Y3Si5 in contact with Si (111), with interfacial Sb by r²SCAN with HSE06 band edges (remark: this method failed its lab check) => electron injection barrier 0.03 eV, hole injection barrier 1.08 eV